Crystal & Symmetry & Theory & Surface energy [J/m2] \\
\hline
Ti$_{3}$GaC(130) surface & Cmcm, #63 & DFT-r2SCAN & 2.07 \\
YSiTe$_{3}$(001) surface & P2$_{1}$/m, #11 & r2SCAN+rVV10 & 0.15 \\